compound; symmetry; case; method; remark; result
amorphous Ga-Zn mixed oxide with a molar Ga-to-Zn ratio of 1:5; -; 12 Ga atoms, defect-free, quenched sample 6; r²SCAN; "not checked against measurements; a learned potential made the glass"; "Ga 1s XPS binding energy shift from the all-Ga average (initial-state approximation, mean of the 8 sites coordinated to 4 O) -0.06 eV; Ga 1s XPS binding energy shift from the all-Ga average (initial-state approximation, mean of the 4 sites coordinated to 5 O) 0.12 eV"
alpha-quartz O2Si; -; pair made of substitutional S on the O site and an O-site vacancy, charge +1, spin 1/2, about C1 symmetry, nucleus: S with 2 Si at 2.10 Å, part of the defect, 2.1 Å from the atom with the most spin; r²SCAN on HSE06 geometries; "this charge is never the stable one; the sign means little, as η is near 1"; e²Qq/h of ³³S 21.0 MHz
reactant-side complex (gas-phase ligand exchange, HfHCl3 + AlH3 → HfH2Cl2 + AlH2Cl); -; singlet; ωB97X-D3(BJ); -; "interatomic distance R(Hf-Cl) for the bond cleaved during the reaction 2.33 Å; bond order (Mayer) of the Hf–Cl bond broken on going from reactants to products 1.15; interatomic distance R(Al-H) for the bond cleaved during the reaction 1.66 Å; bond order (Mayer) of the Al–H bond broken on going from reactants to products 0.59; separation of the hafnium and hydrogen atoms between which the reaction forms a bond 2.10 Å; Hf-H Mayer bond order (bond formed by the reaction) 0.35"
hydroxylated monoclinic ZrO2(-111), with 4.5 bridging OH per nm²; -; "band of the Zr-O stretch of O bonded to Hf and Zr (mixed with the antisymmetric Zr-O stretch of O bonded to Hf and three Zr; the lower in wavenumber of 2 such; one mode per cell) at the reacting site after the step O-H* + O-HfCl3* → (O)2HfCl2* + HCl (earlier: HfCl4 binds at O-H and loses Cl as HCl), 1.3 nm² cell"; r²SCAN+rVV10; the product may have lower forms; "average length of the stretching bonds 1.944 Å; k_∥ (Cartesian, interatomic, along the bond) 16.1 eV/Å²"
diamond cubic Si; -; pair made of a substitutional Au atom and a substitutional Ge atom, charge 0, spin 3/2, about C3v symmetry, nucleus: Si with 4 Si at 2.36 Å, 5.94 Å from the atom with the most spin, mean of 6 alike; HSE06; the ground state is unsure; "integrated spin magnetization in the atom's Voronoi volume 0.033 electrons; site-projected net spin of s character (PAW sphere) 0.003 electrons; PAW-sphere p spin population of the atom 0.013 electrons; atomic d spin population ρ_d (PAW sphere) 0.001 electrons"
amorphous InGaZnO_x (In/Ga/Zn molar ratio 2/3/1); -; "O atom (bonded to 1 In, 1 Ga and 1 Zn; 2.51 Å from the defect) at an O vacancy holding one H (charge -1; as H on metal; the missing O was bonded to 1 In, 1 Ga and 1 Zn; nearest metals In at 1.8 Å, Zn at 2.1 Å, Ga at 2.3 Å, In at 3.2 Å and In at 3.3 Å)"; r²SCAN; "not checked against measurements; a learned potential made the glass; it may ionize in a larger cell; metals trap two of the electrons, and in HSE06 such forms are almost never as stable as charge +1; includes a lasting rearrangement of the glass; without the cell's charged background, about 0.2 eV higher per unit of positive charge; with the core hole its sign may differ"; "initial-state O 1s binding energy relative to the average for oxygen in the defect-free film -0.72 eV; initial-state chemical shift of the O 1s XPS binding energy from the same atom's defect-free value -0.27 eV"
rhombohedral LiO3Ta; R3c; mode I cleavage on (11-20), LiNbO3-type structure, a corrugated cut whose sides interlock by 0.72 Å, with O outermost on both sides; r²SCAN; -; "surface broken bond density D_b 29.3 per nm²; constrained (uniaxial-strain) modulus M normal to the plane 249 GPa"
S_O defect near the amorphous HfO2/1L MoS2 interface; -; 1.2 Å into the amorphous HfO2 from interface 1, at a site bonded to 3 Hf; HSE06+D3(BJ); "one site in one model; a metastable level; includes a wider rearrangement of the stack; this method missed its lab check"; "ε(+1/0) below the CBM of monolayer MoS2 1.45 eV; thermodynamic transition level ε(+1/0) relative to the valence band maximum of amorphous HfO2 1.50 eV; separation between the amorphous HfO2 conduction-band edge and the +1/0 trap level, E_C − E_t 4.06 eV"